DFT results

Calculations on Hg6SSe5 in P3m1, trigonal with PET-OMat-S (machine-learned potential) yield an atomic volume of 30.2 Å³ per atom.
Calculations on ordered Mg0.25Zn0.75S in Pm, monoclinic with GGA-PBEsol yield an atomic volume of 20.0 Å³ per atom.